Calculated properties

Crystal  Space group  System  Theory  Remark  Result
Cu3IrAl8  Pm-3m  -  PET-OMat-S (machine-learned potential)  -  lowest optical phonon at the zone centre (negative if imaginary) 122.0 cm⁻¹
ScRuZn5  P4/mmm  at the lattice parameters of ScRuAl5  vdW-DF2  -  density of states within about 0.2 eV of the Fermi level 0.712 states/eV per atom
Co3C  R-3c  -  PET-OMat-S (machine-learned potential)  -  shear modulus (Hill average) 78.69 GPa; Young's modulus (Hill average) 210.2 GPa; elastic constant C11 321.5 GPa; elastic constant C12 161.0 GPa; elastic constant C13 164.8 GPa; elastic constant C33 296.4 GPa
Sr2HfSe4  P21/m  -  HSE06 hybrid DFT  -  theoretical smallest direct gap 2.971 eV; hole mass (harmonic mean over directions) 1.020 m_e
CdAl2SnO6  P-3m1  +2% biaxial strain in the (0001) plane  HSE06 hybrid DFT  -  theoretical band gap 0.33 eV
Ni2CuIn2  P3m1  -  DFT-LDA  -  density of states within about 0.2 eV of the Fermi level 0.564 states/eV per atom
NaS2TaO7  Cmcm  -  rev-vdW-DF2  -  reflectance at 589 nm 12.83 %; refractive index at 589 nm 2.116; extinction coefficient at 589 nm 0.000; refractive index at 193 nm 1.824; extinction coefficient at 193 nm 0.911
ZnTlN3O6  R3  at the lattice parameters of CdTlN3O6  SCAN  doubtful  electron effective mass 3.90 electron masses
C16H2Br2F10N4  P-1  -  evGW0@r2SCAN  -  theoretical band gap 4.87 eV
Pd7Ge  Fm-3m  -  PET-OMat-S (machine-learned potential)  -  longitudinal speed of sound in a polycrystal 4.299 km/s; transverse speed of sound in a polycrystal 1.750 km/s; elastic Debye temperature 237.9 K
SrMnIrAs2  F222  -0.8% [001] uniaxial strain  GGA-PBEsol  -  longest distance from Ir to its first shell of neighbours 2.435 Å; mean transverse strain 0.264 %
Co5Pd4  I4/mmm  -  GGA-PBEsol  -  density of states within about 0.2 eV of the Fermi level 0.937 states/eV per atom; spin polarisation near the Fermi level -70.54 %; largest spin moment on one atom 1.845 μB
Sc2Ni2Ge3  Cmcm  -1% biaxial strain in the (001) plane  GGA-PBEsol  -  volume 15.2 Å³ per atom
MnCoZn2  P4/mmm  -  rMS-RPBEl  -  density of states within about 0.2 eV of the Fermi level 0.452 states/eV per atom; mean Fermi velocity 4.822 10⁵ m/s; spin polarisation near the Fermi level -41.30 %; largest spin moment on one atom 3.531 μB
C2H8IN  C2/m  -  r2SCAN+D3(BJ)  -  theoretical smallest direct gap 5.065 eV
GaInO3  R3m  -  GGA-PBEsol  doubtful: the cell is unstable against strain in DFT  elastic constant C11 140.3 GPa; elastic constant C12 184.4 GPa; elastic constant C13 122.6 GPa; elastic constant C33 166.3 GPa; elastic constant C44 28.89 GPa